## Cu replacing Ni at a (101) twin boundary in NiSi (MnP-type), segregant areal density 0.99 nm^-2
r2SCAN results
remark: a lower structure may exist
shortest Cu–Si interatomic distance: 2.31 angstrom
shortest Cu–Ni interatomic distance: 2.54 angstrom
Bader charge of the Cu solute: -0.05 e
extra boundary-normal displacement of the grains compared with the clean boundary (positive = expansion): 0.05 angstrom